DFT results

DFT-r2SCAN run on Ta5MnRu4 in No. 123 finished: mean Bader basin volume (Ta) = 13.7 Å³, mean Bader basin volume (Mn) = 13.5 Å³, mean Bader basin volume (Ru) = 18.0 Å³
DFT-r2SCAN run on BaMg2Si in No. 129 finished: resistivity times mean free path along worst axis = 239 ×10⁻¹⁶ Ω m²
DFT-r2SCAN run on CaNi5Zn7 in No. 44 finished: energy of formation = -0.25 eV/atom
DFT-r2SCAN run on Rb2HgZn3F12 in P21/m finished: volume = 15.0 Å³/atom
DFT-r2SCAN run on MgCoB4 in No. 55 finished: nearest neighbours (B–B) = 1.69 Å, nearest neighbours (Co–B) = 2.08 Å, nearest neighbours (Mg–B) = 2.44 Å
DFT-r2SCAN run on ordered Hf0.5Zr0.5Al in No. 123 finished: plasma frequency = 5.39 eV, rms Fermi velocity = 5.65 ×10⁵ m/s, resistivity times mean free path = 10.1 ×10⁻¹⁶ Ω m², lowest plasma frequency = 4.61 eV, highest plasma frequency = 5.74 eV, resistivity times mean free path along best axis = 8.84 ×10⁻¹⁶ Ω m²
DFT-r2SCAN run on Ca3Au4Al4 in Immm finished: unscreened plasma energy of free electrons = 4.42 eV, least unscreened plasma energy over polarisations = 4.00 eV, lowest plasmon = 12.81 eV, plasmonic quality −ε1/ε2 at 633 nm = 0.49, sunlight absorbed by an opaque piece = 38 %, daylight through a 10 nm film = 36 %
r²SCAN+rVV10 run on ordered HgTe0.8S0.2 in No. 160 finished: colour CIELAB (L*) = 68, colour CIELAB (a*) = -1, colour CIELAB (b*) = 6, colour CIELAB (C*) = 6
DFT-r2SCAN run on CeCu2NpO2Se2 in P4mm finished: energy of formation = -2.07 eV/atom
DFT-r2SCAN run on Sc3SbPO in No. 11 finished: nearest neighbours (Sc–O) = 2.04 Å, nearest neighbours (Sc–P) = 2.59 Å, nearest neighbours (Sc–Sb) = 2.91 Å
r²SCAN+rVV10 run on AuInTe in No. 156 finished: states at the Fermi level per eV per atom of its element (Au 5d) = 0.098, states at the Fermi level per eV per atom of its element (In 5s) = 0.13, states at the Fermi level per eV per atom of its element (In 5p) = 0.18, states at the Fermi level per eV per atom of its element (Te 5s) = 0.021, states at the Fermi level per eV per atom of its element (Te 5p) = 0.54
DFT-r2SCAN run on Rh2Cm2O7 in No. 227 finished: formation energy with spin-orbit coupling = -2.147 eV/atom, states at Fermi level with spin-orbit coupling = 0.31 per eV per atom
DFT-HSE06 run on CaSeO4 (calcium selenate) in No. 63 finished: computed band gap = 5.93 eV
r²SCAN+rVV10 shifted to the HSE06 gap run on Na3Tb2YTe6 in No. 12 (remark: 4f levels left out) finished: computed onset above band gap = 1.08 eV, onset of direct absorption at 10 per μm = 2.94 eV, direct absorption at 589 nm = 0.00 per μm, efficiency of an ideal solar cell 0.5 μm thick by direct absorption = 3.6 %
DFT-r2SCAN run on Ti4Rh2In5 in No. 10 finished: states at the Fermi level = 0.38 per eV per atom
DFT-HSE06 run on KLaMgS3 in No. 62 finished: computed least direct gap = 3.70 eV, computed band gap with spin-orbit coupling = 3.61 eV
DFT-r2SCAN run on Rb2PtC2 in No. 164 finished: computed least direct gap = 1.24 eV, computed band gap with spin-orbit coupling = 0.92 eV
DFT-r2SCAN run on Ra3IrO6 in No. 12 finished: nearest neighbours (Ir–O) = 1.94 Å, nearest neighbours (Ra–O) = 2.63 Å
r²SCAN shifted to the HSE06 gap run on Mg2Cr3TiS8 in No. 166 finished: computed onset above band gap = 0.02 eV, onset of direct absorption at 10 per μm = 1.65 eV, direct absorption at 589 nm = 6.8 per μm, efficiency of an ideal solar cell 0.5 μm thick by direct absorption = 29.5 %
DFT-r2SCAN run on Pt2ZnAl2 in No. 127 finished: mean Bader charge (Pt) = -2.33 e, mean Bader charge (Zn) = 0.41 e, mean Bader charge (Al) = 2.12 e
r²SCAN+rVV10 run on Sr3Al2Sb4 in No. 12 finished: nearest neighbours (Al–Sb) = 2.60 Å, nearest neighbours (Sr–Sb) = 3.24 Å
r²SCAN+rVV10 run on AgCrP2S6 in P2/c finished: mean electron mass = 5.30 m_e
r²SCAN+rVV10 run on HgGaAlTe2Se2 in C2 finished: distance to the next valence band = 0.13 eV
r²SCAN+rVV10 run on Cs5Tl2Br12 in No. 2 finished: field gradient Vzz (Tl) = 9.20 ×10²¹ V/m², field gradient's asymmetry (Tl) = 0.99
DFT-r2SCAN run on CuAgAu in P21/m finished: mean Bader charge (Cu) = 0.27 e, mean Bader charge (Ag) = 0.11 e, mean Bader charge (Au) = -0.38 e
r²SCAN + spin-orbit coupling run on CsHgAsO4 in No. 11 finished: valence spin splitting = 0.00 meV, valence spin splitting coefficient α = 0.00 eV Å, conduction spin splitting = 0.00 meV, conduction spin splitting coefficient α = 0.00 eV Å
DFT-r2SCAN run on BaCa2F7 in No. 12 finished: field gradient Vzz (Ba) = 10.2 ×10²¹ V/m², field gradient's asymmetry (Ba) = 0.58, quadrupole coupling size (Ba) = 58.3 MHz, highest NQR line (Ba) = 30.7 MHz, field gradient Vzz (Ca) = 1.62 ×10²¹ V/m², field gradient's asymmetry (Ca) = 0.34
r²SCAN+U run on Rb2Ca2NpO6 in No. 12 finished: magnetisation = 0.058 T
r²SCAN+rVV10 run on NaTl3Pa2S6 in No. 12 finished: electrons per atom (filled shells, Tl 6s) = 1.9, band centre from the Fermi level (filled shells, Tl 6s) = -5.71 eV, electrons per atom (filled shells, Tl 6p) = 0.9, electrons per atom (filled shells, Pa 6d) = 2.6, electrons per atom (filled shells, Pa 5f) = 1.7, band centre from the Fermi level (filled shells, Pa 5f) = -1.82 eV
DFT-r2SCAN run on BaFe2H6 in No. 191 finished: volume = 10.3 Å³/atom
DFT-r2SCAN run on Na2NpSnS4 in No. 10 finished: nearest neighbours (Np–S) = 2.66 Å, nearest neighbours (Sn–S) = 2.86 Å, nearest neighbours (Na–S) = 2.89 Å
r²SCAN+U run on MnMoO3(SeO3)·H2O in No. 2 finished: effective density of valence states at 300 K = 2.4e+20 per cm³, distance to the next valence band of its spin = 0.64 eV, distance to the valence top of the other spin = 0.30 eV